DFT results

H-terminated Si(001)-(2×1) under +3.0% in-plane strain, reaction Ge2H6(g) + H* → GeH3* + GeH4(g) (exchange with a surface group; the molecule's Ge atom gives one of its own H atoms to the leaving group, and takes the surface's) at a surface Si atom, 2.51 nm² cell
functional: r2SCAN+rVV10
product-state bond length of the newly formed Ge–Si bond: 2.37 angstrom
product-state bond length of the newly formed Ge–H bond: 1.53 angstrom